Crystal & Symmetry & Theory & Result \\
\hline
O7 Pb2 Sb2 & Ima2, orthorhombic & DFT-r2SCAN & √⟨u²⟩ per Cartesian component for Pb at 0 K 0.036 Å; √⟨u²⟩ per Cartesian component for Sb at 0 K 0.029 Å; √⟨u²⟩ per Cartesian component for O at 0 K 0.059 Å \\
Ba1 Ga2 Se2 Te2 & Cccm, orthorhombic & r2SCAN+rVV10 & √⟨u²⟩ per Cartesian component for Ba at 0 K 0.044 Å; √⟨u²⟩ per Cartesian component for Ga at 0 K 0.046 Å; √⟨u²⟩ per Cartesian component for Te at 0 K 0.042 Å; √⟨u²⟩ per Cartesian component for Se at 0 K 0.047 Å \\